First-principles data

DFT-PBEsol run on ordered Cr2In0.5Al0.5C (No. 187), neutral chromium antisite on the indium site, simulation box of 32 atoms (remark: doubtful) finished: density of states within about 0.4 eV of the Fermi energy = 0.858 states/eV per atom, total spin moment per cell = 0.058 μB, largest atomic spin magnetic moment = 2.754 μB, spin polarization near the Fermi level = -3.55 %
hybrid DFT (HSE06) run on InNi2PdSb (No. 156), neutral indium vacancy, simulation box of 30 atoms finished: density of states within about 0.4 eV of the Fermi energy = 0.415 states/eV per atom
hybrid DFT (HSE06) run on ordered Mg1.75Cd0.25Rh (No. 74), pair in the far arrangement finished: density of states within about 0.4 eV of the Fermi energy = 0.277 states/eV per atom
DFT-PBEsol run on ZnHf4N3 (No. 194), carbon dopant on a nitrogen site (site 2 of 2), substitution level 1/18 finished: density of states within about 0.4 eV of the Fermi energy = 0.360 states/eV per atom
hybrid DFT (HSE06) run on PbPd2Sc2 (No. 127), indium dopant on a lead site, substitution level 1/6 finished: density of states within about 0.4 eV of the Fermi energy = 0.433 states/eV per atom
hybrid DFT (HSE06) run on CuPdTe4 (No. 10), neutral hydrogen interstitial defect, simulation box of 24 atoms finished: density of states within about 0.4 eV of the Fermi energy = 0.425 states/eV per atom
HISS run on rhombohedral Al8Mn5 finished: density of states within about 0.4 eV of the Fermi energy = 0.374 states/eV per atom, spin polarization near the Fermi level = -23.71 %, largest atomic spin magnetic moment = 4.238 μB
rMS-RPBEl run on Ni3RuSi8 (No. 69), arsenic dopant on a silicon site, substitution level 1/16 finished: density of states within about 0.4 eV of the Fermi energy = 0.210 states/eV per atom
r²SCAN+SOC run on Pt7In (Fm-3m) finished: density of states within about 0.4 eV of the Fermi energy = 0.989 states/eV per atom
DFT-PBEsol run on ZrTa4 (I4/m), Sc substituting for Ta, 1 in 20 finished: density of states within about 0.4 eV of the Fermi energy = 1.340 states/eV per atom
DFT (r2SCAN) run on ZnCo4Sc (No. 216) finished: density of states within about 0.4 eV of the Fermi energy = 0.880 states/eV per atom, spin polarization near the Fermi level = -53.82 %, largest atomic spin magnetic moment = 1.755 μB
DFT-PBEsol run on Cu6Pt5 (No. 1), neutral platinum vacancy (site 2 of 5), simulation box of 33 atoms finished: density of states within about 0.4 eV of the Fermi energy = 0.714 states/eV per atom